Simulation summary

Calculations on tetragonal MnPdNiAl (P4mm) with DFT (PBE) yield a lattice constant a of 2.965 Å, a lattice constant c of 6.168 Å, a density of 7.564 g/cm³, a mean distance to the nearest neighbour of 2.551 Å and a shortest distance between two atoms of 2.515 Å.

Calculations on the point defect Se$_{As}$ (site 3 of 3) in monoclinic ordered In$_{0.5}$Ga$_{0.5}$P$_{0.5}$As$_{0.5}$ (Cm) (16.7% Se) with DFT (PBEsol) yield a lattice constant a of 13.52 Å, a lattice constant b of 4.087 Å, a lattice constant c of 11.62 Å, a mean distance from the doped site to its 4 nearest neighbours of 2.670 Å and a change in volume per atom of 1.444 %.

With DFT (r2SCAN), we obtain for the point defect C$_{B}$ in tetragonal Ni$_2$B (dinickel boride) (I4/mcm) (1 in 8) a lattice constant a of 4.905 Å, a lattice constant c of 4.250 Å, a mean distance from the doped site to its 10 nearest neighbours of 2.116 Å and a change in volume per atom of -0.044 %.

Calculations on the point defect Au$_{Pd}$ in hexagonal Mg$_2$Pd$_3$O$_8$ (P6$_3$mc) (1 in 6) with DFT (PBEsol) yield a lattice constant a of 6.145 Å, a lattice constant c of 9.005 Å, a mean distance from the doped site to its 6 nearest neighbours of 2.113 Å and a change in volume per atom of 1.332 %.

Calculations on cubic CaHgBi (F-43m) with DFT (PBEsol) yield a lattice constant a of 7.146 Å.

With DFT (PBE), we obtain for Zn4SSeTe2 (P3m1) a lattice constant a of 4.167 Å and a lattice constant c of 13.63 Å.

Calculations on diamond cubic silicon (Fd-3m) with DFT (PBE) yield a lattice constant a of 5.471 Å. In the lab, it shows a = 5.431 Å (298 K).

With DFT (PBE), we obtain for rhombohedral PbSi$_4$C$_5$ (R3m) a lattice constant a of 3.220 Å and a lattice constant c of 39.96 Å.

Calculations on orthorhombic WRe$_3$O$_{12}$ (Pmm2) with rVV10 yield a lattice constant a of 3.775 Å, a lattice constant b of 3.799 Å and a lattice constant c of 14.05 Å.

With DFT (PBE), we obtain for WSiGe (Pmmn) a lattice constant a of 3.281 Å, a lattice constant b of 8.072 Å and a lattice constant c of 6.589 Å.

Calculations on hexagonal NaHg$_2$ (P6/mmm) with DFT (PBE) yield a lattice constant a of 5.173 Å, a lattice constant c of 3.339 Å, a density of 9.101 g/cm³, a mean distance to the nearest neighbour of 3.104 Å and a shortest distance between two atoms of 2.987 Å. In the lab, it shows a = 5.029, c = 3.23 Å (modified AlB2 type) and a density of 9.96 g/cm³ (modified AlB2 type, X-ray density from lattice parameters).

With PBE+D3(BJ), we obtain for hexagonal MoNbS$_4$ (P-6m2) (under -1.2% of biaxial strain in the (0001) plane) a lattice constant a of 3.187 Å and a lattice constant c of 12.00 Å.